Computed values

crystal	theory	remark	Eth (thermochemical, 0 K) [eV]
gas-phase EI fragmentation SiHCl2I + e⁻ → [SiCl2I]⁺ + H + 2e⁻	CCSD(T)//ωB97X-D3(BJ)	not checked against measurements	11.36
gas-phase EI fragmentation pathway SnHCl2 + e⁻ → SnHCl + Cl⁺ + 2e⁻	r2SCAN-D4//ωB97X-D3(BJ)	not checked against measurements	15.67
the gas-phase dissociative ionization e⁻ + ZnEt(tBu) → ZnEt + tBu⁺ + 2 e⁻	B2GP-PLYP-D3(BJ)//ωB97X-D3(BJ)	not checked against measurements	9.18
gas-phase dissociative ionization e⁻ + SiMe2(iBu) → SiMe2 + iBu⁺ (rearranged) + 2 e⁻	CCSD(T)//ωB97X-D3(BJ)	not checked against measurements	9.14
gas-phase dissociative ionization e⁻ + HfMe3 → HfMe2 + CH3⁺ + 2 e⁻	ωB97M-V//ωB97X-D3(BJ)	not checked against measurements; the spin-orbit correction may lower a closed shell slightly too much	12.79
gas-phase dissociative electron attachment e⁻ + Ti(NHMe)(OMe)3 → Ti(OMe)3⁻ + NHMe	B2GP-PLYP-D3(BJ)//ωB97X-D3(BJ)	not checked against measurements	3.32
gas-phase dissociative electron attachment e⁻ + ZnEt(OSiH3) → ZnEt + SiH3O⁻	CCSD(T)//ωB97X-D3(BJ)	not checked against measurements	1.57
the gas-phase dissociative ionization e⁻ + AsI → As + I⁺ + 2 e⁻	ωB97M-V//ωB97X-D3(BJ)	not checked against measurements	12.32
gas-phase dissociative electron attachment e⁻ + Hf(NH2)2(NMe2)2 → Hf(NH2)2(NMe2) + NMe2⁻	ωB97M-V//ωB97X-D3(BJ)	not checked against measurements	3.62
the gas-phase ion-pair formation e⁻ + Zr(CH2SiMe3)Cl3 → ZrCl3⁻ + CH2SiMe3⁺ (rearranged) + e⁻	ωB97M-V//ωB97X-D3(BJ)	not checked against measurements; a ground state's spin is unsure	8.09
the gas-phase dissociative electron attachment e⁻ + GeMe2F2 → GeMeF2 + CH3⁻	PBE0-D3(BJ)//ωB97X-D3(BJ)	not checked against measurements	3.48
the gas-phase dissociative electron attachment e⁻ + Ir(SiH3)(CO) → Ir(CO)⁻ + SiH3	B2GP-PLYP-D3(BJ)//ωB97X-D3(BJ)	not checked against measurements	1.54
gas-phase dissociative electron attachment e⁻ + WO(OMe) → W(OMe) + O⁻	r2SCAN-D4//ωB97X-D3(BJ)	not checked against measurements; a ground state's spin is unsure	6.66
loss of F⁻ from HfHF on gas-phase electron attachment to leave neutral HfH	ωB97M-V//ωB97X-D3(BJ)	not checked against measurements; spin-contaminated	3.42
gas-phase dissociative electron attachment e⁻ + ReO(OMe) → ReO⁻ + OCH3	B2GP-PLYP-D3(BJ)//ωB97X-D3(BJ)	not checked against measurements	3.30
gas-phase ion-pair process e⁻ + IrF2(OH) → IrF2⁺ + OH⁻ + e⁻	ωB97M-V//ωB97X-D3(BJ)	not checked against measurements	11.43